Calculated properties

According to r2SCAN meta-GGA, a (100)-oriented surface of titanium ruthenium cobalt silicide Ti2RuCoSi2 (Pmn21) (5.7 Å film) has an electronic DOS in a window of about ±0.2 eV centered on the Fermi energy of 0.457 states/eV per atom.
At the r2SCAN meta-GGA level, zirconium substituting for tantalum (Zr_{Ta}) in Sc-Ta-Ru-Ir compound ScTaRuIr (F-43m) (1 in 8) shows an electronic DOS in a window of about ±0.4 eV centered on the Fermi energy of 0.774 states/eV per atom.
According to HSE06 hybrid DFT, Lu4SeS3 (Pm-3m) has a transverse elastic wave velocity in the polycrystal of 2.074 km s⁻¹ and a θD^el of 254.6 K.
At the PBEsol+DMFT level, MgCu2V2O8 (C2/m) (remark: not the ground state) shows a largest persistent d-electron local moment in the paramagnet of 0.779 μB and a maximum short-time (τ = 0) d-shell moment of 1.439 μB.
At the HSE06 hybrid DFT level, Cd substituting for Au in BaAuCu (P-6m2) (1 in 8) (remark: doubtful) shows a substitution energy E_sub of 0.9 eV.
At the r2SCAN meta-GGA level, barium substituting for strontium (Ba_{Sr}) in Sr-Mg-Ga-Al compound Sr2MgGa3Al4 (C222) (1 in 6) shows an electronic DOS in a window of about ±0.4 eV centered on the Fermi energy of 0.242 states/eV per atom.
According to rVV10, iodine substituting for bromine (I_{Br}) (site 1 of 2) in Tl2PdFBr3 (Amm2) (1 in 12) has a substitution energy E_sub of 0.3 eV.
At the rVV10 level, Ni5AsTe2 (I4/mmm) (remark: without LO-TO splitting) shows a highest-frequency Γ mode without LO–TO splitting of 262 cm⁻¹.
According to PET-OMat-S (machine-learned potential), a neutral nickel-on-copper antisite defect (Ni_{Cu}) in Ni-Cu-Al compound Ni3CuAl4 (Pmmm) (32-atom cell, from the pure elements) has a formation enthalpy of -0.9 eV.
At the r2SCAN meta-GGA level, the Pd-Cu-Sn compound PdCuSn (I4/mmm) shows an electronic DOS in a window of about ±0.2 eV centered on the Fermi energy of 0.347 states/eV per atom.
According to PET-OMat-S (machine-learned potential), the (100) surface of Fe4RhPd4 (I4/mmm) (7.9 Å film) has a surface formation energy of 1.8 J m⁻².
According to DFT (PBEsol), the (100) surface of SrIrSi (P4/nmm) (10.2 Å film) has an E_vac − EF of 3.2 eV.
According to DFT (PBEsol), Sc6SiSe3S2 (C2/m) has an incompressibility of 93 GPa.
At the MS-B86bl level, a neutral palladium vacancy (V_{Pd}) in Y-Rh-Pd compound Y4Rh3Pd (P4/mmm) (32-atom cell, from the pure elements) (remark: doubtful: it includes the strain energy of another functional's geometry) shows a formation enthalpy of 1.7 eV.
According to r2SCAN meta-GGA, a (110)-oriented surface of magnesium rhodium silicide MgRh2Si (Fm-3m) (10.5 Å film) has an E_vac − EF of 4.4 eV.
At the LDA (VWN) level, a (110)-oriented surface of Rh-Sn compound Rh8Sn (I4/mmm) (11.5 Å film) shows an electronic DOS in a window of about ±0.2 eV centered on the Fermi energy of 1.580 states/eV per atom.
At the DFT (PBEsol) level, the (001) surface of SrMgSn (Pnma) (4.4 Å film) shows a valence band maximum below the vacuum level of 2.8 eV.
According to PET-OMAD-S (machine-learned potential), a (11-20)-oriented surface of Mg2Zn3S3Te2 (R3m) (4.1 Å film) has a surface formation energy of 0.3 J m⁻².
According to HISS, the Ti-Ir-Al compound Ti6Ir7Al16 (Fm-3m) has an electronic DOS in a window of about ±0.4 eV centered on the Fermi energy of 0.393 states/eV per atom.
At the r2SCAN meta-GGA level, a (100)-oriented surface of Sr-Al-Sn compound Sr3Al2Sn2 (Immm) (11.1 Å film) shows a surface formation energy of 0.9 J m⁻².
At the DFT-LDA level, neutral hydrogen in an interstitial position (H_{i}) in AlSCl (P21/m) (48-atom cell, from the pure elements) (remark: doubtful: it includes the strain energy of another functional's geometry) shows a formation enthalpy of 1.9 eV.
According to HSE06 hybrid DFT, the Sr-La-Mg-In compound Sr2La2MgIn3 (R3m) (remark: doubtful: it includes the strain energy of another functional's geometry) has an E_mix (ref. La4MgIn3 and Sr4MgIn3, both R-3m) of 23.96 meV per atom.
According to TM, a (010)-oriented surface of Sr3SiCl2 (Immm) (13.2 Å film) (remark: doubtful: it includes the strain energy of another functional's geometry) has a surface formation energy of 0.3 J m⁻².
At the HSE06 hybrid DFT level, ordered In0.6Al0.4Sb (I-4m2) shows a lattice parameter a of 4.521 angstrom, a unit cell dimension c of 31.96 angstrom, a mass density of 5.121 g cm⁻³, an average nearest-neighbor distance of 2.755 angstrom and a shortest interatomic distance of 2.697 angstrom.